Computed values

low-density a-InGaZnO4 (ρ = 5.24 g/cm³), O atom (bonded to 3 In; 3.79 Å from the defect) at an O vacancy (charge 0; the missing O was bonded to 1 In and 2 Zn; nearest metals In at 1.7 Å, Zn at 1.7 Å, Zn at 2.9 Å, Ga at 3.1 Å and Ga at 3.3 Å) | HSE06 on r2SCAN geometries (remark: such values missed their lab check; a learned potential made the glass) | quadrupole coupling C_Q of ¹⁷O 5.07 MHz